Formula	Space group	Case	Method	Remark	Result
GaSb (gallium antimonide)	F-43m, No. 216	Be interstitial at the Ga-core 30° Shockley partial dislocation, Burgers vector 1/6⟨112⟩, line along ⟨110⟩, glide plane (111), core structure: glide set, with its core atoms paired along the line, one defect per 17.3 Å of line	HSE06 on r²SCAN geometries	not checked against measurements; an electronic state is unsure	equilibrium charge state q at the dislocation core for EF = E_VBM + Eg/2 0.00 e; thermodynamically stable defect charge state in bulk, midgap Fermi level 0.00 e; charge transition level ε(+2/0) at the dislocation core, relative to the bulk VBM 0.25 eV
reaction Mo(C6H6)2* → Mo(cyclo[CCHCHCHCHCH])(C6H6)* + H* on the (321) surface of Mo precovered with 10.8 NH per square nanometre	-	simulation cell of 1.67 nm² in the surface plane	r²SCAN+rVV10//rev-vdW-DF2	the same calculation in rev-vdW-DF2 missed its lab check on clean surfaces' barriers; the clean surface was searched harder than the layer; it binds differently on the clean surface	ETS(covered) − ETS(clean), both relative to the gas phase 5.48 eV
(B, Li)-codoped rock-salt MgO (1 B and 1 Li replacing Mg, 16 formula units)	-	lowest-energy configuration found, relaxed at zero stress, space group Cm, pseudocubic axes a ≤ b ≤ c, single domain, clamped, 0 K	r²SCAN+rVV10 with PBEsol's Born charges and ε∞	this method missed its lab check; r2SCAN+rVV10 misses the rise in permittivity seen in real (Be,Mg)O films	mean static relative permittivity 9.61; static dielectric constant ε0 in the a direction 9.40; static dielectric constant along b 9.40; static dielectric constant along c 10.0
a-GaZnO (Ga:Zn = 1:5)	-	O atom (bonded to 1 Ga and 3 Zn; 3.95 Å from the defect) at interstitial H (charge -1; as H on metal; nearest metals Zn at 1.6 Å, Zn at 1.7 Å, Zn at 2.7 Å, Zn at 2.9 Å and Zn at 3.0 Å)	r2SCAN meta-GGA	not checked against measurements; a learned potential made the glass; usually not the lowest form at this charge; includes a lasting rearrangement of the glass; without the cell's charged background, about 0.2 eV higher per unit of positive charge; with the core hole its sign may differ	initial-state oxygen 1s core-electron binding energy minus its mean value in the film without defects -0.57 eV; initial-state O 1s core-level binding energy shift relative to the same atom in the defect-free structure -0.44 eV
Cl-adsorbed Si(111) (θ = 15.6 Cl/nm², clean starting surface: 2×2 with adatoms and rest atoms)	-	lateral cell area of 1.53 nm²	r²SCAN+rVV10	a rebuilt layer, which a real surface needn't reach	mean Bader charge before modification of surface Si bonded to 1 Cl of the added atoms -0.07 e; mean d(Si–Si) of intact back bonds, pre-modification, surface Si receiving 1 added Cl 2.400 Å; mean d(Si–Si) of intact back bonds, post-modification, surface Si with 1 added Cl 2.350 Å
bare m-ZrO2(001) surface	-	surface O atom (bonded to 2 Zr, and to Si of the adsorbate; 0.1 Å above the adsorbate-free surface's top heavy atom) beside reacted SiMe3Cl (split into C3H9Si (on O) and Cl (on Zr)), 0.93 nm⁻² coverage	r²SCAN ΔSCF on r²SCAN+rVV10 geometries	its lab check passed, but had no case like this; the surface is metastable, as it has a lower form; other products may be lower	O 1s core-level binding energy (CLBE, from the surface's pre-adsorption vacuum level, aligned to one measured peak) 536.43 eV; binding energy offset of the oxygen 1s photoemission peak from the substrate's own peak 0.75 eV; O 1s BE shift from the substrate line (initial-state part only) 0.16 eV; relaxation contribution to the O 1s chemical shift with respect to the substrate peak 0.59 eV
wurtzite-structure Al0.67Sc0.33N containing 8.33 at.% zinc and 8.33 at.% titanium relative to total cations	-	zero external stress, single Al24Sc16Ti4Zn4N48 SQS cell, concerted ferroelectric switching via layered hexagonal geometry	HSE06 on r²SCAN+rVV10 geometries	not checked against measurements	polarisation switching barrier 47.5 meV per formula unit
sapphire (Al2O3)	-	germanium-chlorine pair (Ge_Al–Cl_O), charge +1, spin 1/2, about C1 symmetry, nucleus: O with 3 Al at 1.86 to 1.98 Å and 1 Ge at 1.95 Å, 1.95 Å from the atom with the most spin	r²SCAN on HSE06 geometries	this charge is never the stable one	N↑ − N↓ in the atom's Voronoi cell 0.116 electrons